Computed values

| formula | space group | system | method | remark | W_sep(with Ta) − W_sep(pure) per Ta atom for rigid cleavage [eV] | rigid-block cohesive strength estimated at the separation of maximum traction in r2SCAN [GPa] | peak traction change Δσ_max/σ_max,0 relative to the pure crystal (estimated at the r²SCAN peak opening) [%] |
|---|---|---|---|---|---|---|---|
| cubic copper (Cu) | Fm-3m | cleavage fracture on a (100) plane decorated with Ta_Cu substitutional defects, Ta areal density 3.92 nm⁻², i.e. 1 per 4 in-plane primitive cells, uncharged cell, interlayer spacing 1.79 Å at the cut | r2SCAN+rVV10 on r2SCAN geometries | not checked against measurements | 0.69 | 27.3 | 8.1 |